[r²SCAN] Sn₂Nb₂Zr₂ScSi (space group Ima2): volume = 20 Å3/atom
[r²SCAN] Ni₂CoV₃Si₃ (space group P2₁/c): volume = 12 Å3/atom
[r²SCAN] Fe₂AgNaS₄ (space group I-4): volume = 22 Å3/atom
[r2SCAN+rVV10] Hf₃P₂S₃ (space group R-3m): volume = 22 Å3/atom